Task: estimate the r²SCAN result for Ta3VNb2Ru2 (space group Fmmm, #69).
Answer: calculated electronic band gap 0.00 eV

Q: What does MS0 give for BaMg2InGa (space group Fmm2, #42)?
A: The D(E) averaged from about 0.4 eV below to about 0.4 eV above E_F is 0.533 states/eV per atom.